Calculated properties

Task: estimate the HSE06 result for Mg on Ga's site with added H near the interface of amorphous HfO2 on amorphous InGa3Zn2O8 (2.9 Å into the amorphous InGa3Zn2O8 from interface 1) (remark: one site in one model).
Answer: net spin moment (charge state +1) 1 μB and largest Hirshfeld spin of one atom, on O (charge state +1) 0.71 μB

Q: What does PBEsol give for the S_N defect in GaN (gallium nitride) (charge +1)?
A: The on-site force constant of S (softest direction) is 15.5 eV/Å², the on-site force constant of S (intermediate direction) is 15.5 eV/Å² and the on-site force constant of S (stiffest direction) is 15.9 eV/Å².

Task: estimate the PBEsol result for the band of the torsion of OH bonded to Zr (3 modes per cell) on hydroxylated monoclinic ZrO2(-111), with 2.3 terminal OH, 2.3 bridging OH and 2.3 H2O per nm² (1.3 nm² cell) (remark: not checked against measurements; rough, from few k-points).
Answer: infrared intensity (per cell, summed over both in-plane directions) 120 km/mol

Q: What does r2SCAN+rVV10 give for wurtzite AlN alloyed with Lu at 16.7% of the cation sites (stress-free, one quasi-random Al40Lu8N48 cell, uniform polarization reversal through the layered hexagonal structure)?
A: The mean travel of the anions relative to the cations is 1.144 Å and the effective charge of an anion over its travel is -2.99 e.

Task: estimate the B3LYP-D4/C-PCM result for the first TS in the aqueous-phase, H₃PO₄-promoted hydrolysis of the Si-N bond of silicon nitride modeled as the cluster Si(NH₂)₃-NHSi(OH)₃ (3 further explicit waters, etchant at 1 mol/L, associative path; at this point: Si-O forms).
Answer: Si-N distance (bond to the leaving group) 1.714 Å, magnitude of the imaginary frequency 130 cm-1, Si-O distance (forming bond) 2.407 Å and angle between the forming bond and the bond to the leaving group 87 degrees

Task: estimate the HSE06 + transition-state theory with a kT/h prefactor result for an unsaturated bond on a Ga atom bonded to three N atoms, close to the interface of SiO₂ on the polar faces of GaN (0.7 Å into the GaN from interface 1, the Ga face, (0001), of GaN against SiO2, total charge 0, reaction: Ga• + NH3 → Ga-NH2 + H) (remark: one path at one site in one model; the dangling bond's spin starts on another atom; the released atom ends up bonded, not free; not checked against measurements).
Answer: log10 of the zero-point-corrected forward rate per second (at 125 °C) -2.5 and log10 of the zero-point-corrected forward rate per second (at 400 °C) 4.1

Task: estimate the HSE06 result for the (Hᵢ + V_Si) complex in zinc blende Si₀.₅Ge₀.₅ (F-43m) (an ordered alloy, in its lowest form at each charge) (remark: not checked against measurements).
Answer: transition level above the valence band top at a hydrostatic volume change of -1.5% (+1/0) 0.106 eV, transition level above the valence band top at a hydrostatic volume change of +1.5% (+1/0) 0.173 eV and transition level above the valence band top at +1% strain under uniaxial stress along [110] in the most favourable orientation (+1/0) 0.123 eV

Task: estimate the HSE06 on r2SCAN+rVV10 geometries result for In-substituted Al₀.₆₇Sc₀.₃₃N in the rocksalt structure (In cation-site fraction 16.7%) (stress-free, one quasi-random Al24Sc16In8N48 cell) (remark: this method missed its lab check).
Answer: theoretical band gap (counting any defect levels) 2.87 eV

Q: What does r2SCAN give for an unsupported nanowire of diameter 0.79 nm with its axis along [100], made of cubic Ta (tantalum) (Im-3m) (9 atoms per repeat)?
A: The share of the bulk's bonds lost in the ideal cut (bonds of up to 3.44 Å) is 35 % and the share of undercoordinated atoms in the ideal cut is 89 %.

Q: What does r2SCAN-D4//ωB97X-D3(BJ) give for electron-induced heterolytic cleavage of gas-phase W(NH₂) into the W cation and the NH₂ anion (remark: not checked against measurements; a ground state's spin is unsure)?
A: The thermochemical threshold energy at 0 K is 10.70 eV.

Task: estimate the CCSD(T)//ωB97X-D3(BJ) result for the gas-phase dissociative electron attachment e⁻ + MeCHO → CH3CO⁻ + H (parent molecule: acetaldehyde) (remark: not checked against measurements).
Answer: thermochemical threshold energy at 0 K 3.34 eV

Task: estimate the rev-vdW-DF2 result for the reaction Mo((CH3)3CN)2(N(CH3)2)2* → Mo((CH3)3CN)2(N(CH3)2)* + N(CH3)2* on Mo(110) precovered with 4.6 H per nm² (1.75 nm² cell) (remark: this method missed its lab check on clean surfaces' barriers).
Answer: activation barrier from the adsorbed reactant 0.69 eV, energy of the transition state relative to the gas-phase reactant -3.91 eV and energy of the transition state less that on the clean surface, both relative to the gas 0.05 eV